| compound | theory | remark | result |
|---|---|---|---|
| amorphous As15Ge7Se78 | r2SCAN+rVV10 | a learned potential made the glass | density 4.244 g/cm³; Young's modulus 14.0 GPa; mean coordination 2.29; mean bond length 2.392 Å; formation energy -0.0183 eV/atom |
| GeAsSe glass (atomic ratio Ge:As:Se = 25:10:65) | r2SCAN+rVV10 | a learned potential made the glass | density 4.170 g/cm³; Young's modulus 14.0 GPa; mean coordination 2.59; mean bond length 2.391 Å; formation energy -0.164 eV/atom |
| Hf–Ti–Mg–O glass (17.3 at.% Hf, 13.5 at.% Ti, 3.8 at.% Mg and 65.4 at.% O) | r2SCAN+rVV10 | a learned potential made the glass | density 6.876 g/cm³; Young's modulus 135 GPa; mean coordination of the cations 5.95; mean bond length 2.038 Å; formation energy -3.50 eV/atom |
| In–Sn–Ga–O glass (26.7 at.% In, 6.2 at.% Sn, 5.8 at.% Ga and 61.2 at.% O) | r2SCAN with HSE06's shift | a learned potential made the glass | refractive index at 633 nm 2.099 |
| Y–Ti–O glass (27.7 at.% Y, 10.2 at.% Ti and 62 at.% O) | r2SCAN meta-GGA | a learned potential made the glass | static dielectric constant 22.2 |
| GeSeS glass (atomic ratio Ge:Se:S = 17:16:67) | r2SCAN meta-GGA | a learned potential made the glass | static dielectric constant 5.54 |
| Al–Zr–Sr–Hf–O glass (19.3 at.% Al, 9.4 at.% Zr, 8.3 at.% Sr, 2.4 at.% Hf and 60.7 at.% O) | r2SCAN meta-GGA | a learned potential made the glass | static dielectric constant 12.4 |
| lanthana glass | r2SCAN+rVV10 | a learned potential made the glass | density 6.130 g/cm³; Young's modulus 70.7 GPa; mean coordination of the cations 6.18; mean bond length 2.445 Å; formation energy -3.62 eV/atom |
| GeAsTeSe glass (atomic ratio Ge:As:Te:Se = 31:27:34.4:7.6) | a learned potential | - | density 5.019 g/cm³; number density 32.62 atoms/nm³; mean coordination 2.96 |
| Ta–Hf–O glass (17.1 at.% Ta, 13.4 at.% Hf and 69.5 at.% O) | r2SCAN meta-GGA | a learned potential made the glass | static dielectric constant 17.9 |
| GeAsSeS glass (atomic ratio Ge:As:Se:S = 20:21:39:20) | r2SCAN+rVV10 | a learned potential made the glass | density 3.878 g/cm³; Young's modulus 16.8 GPa; mean coordination 2.61; mean bond length 2.361 Å; formation energy -0.153 eV/atom |
| Hf–Zr–O–N glass (33.7 at.% Hf, 3.3 at.% Zr, 40.9 at.% O and 22 at.% N) | r2SCAN+rVV10 | a learned potential made the glass | density 9.595 g/cm³; Young's modulus 166 GPa; mean coordination of the cations 6.09; mean bond length 2.132 Å; formation energy -2.98 eV/atom |
| Al–B–Si–Zn–O glass (16 at.% Al, 12.5 at.% B, 7.8 at.% Si, 2.7 at.% Zn and 61 at.% O) | r2SCAN meta-GGA | a learned potential made the glass | static dielectric constant 5.63 |
| amorphous Zn75W14Si11 oxide | r2SCAN+rVV10 | a learned potential made the glass | density 5.599 g/cm³; Young's modulus 79.4 GPa; mean coordination of the cations 4.39; mean bond length 1.929 Å; formation energy -1.93 eV/atom |
| Hf–Pb–O glass (31.7 at.% Hf, 2.4 at.% Pb and 65.9 at.% O) | r2SCAN with HSE06's shift | a learned potential made the glass | calculated Tauc gap 4.71 eV; refractive index at 633 nm 2.114 |
| InGeTeSe glass (atomic ratio In:Ge:Te:Se = 8:13:20:59) | r2SCAN+rVV10 | a learned potential made the glass | density 4.831 g/cm³; Young's modulus 18.2 GPa; mean coordination 2.54; mean bond length 2.523 Å; formation energy -0.152 eV/atom |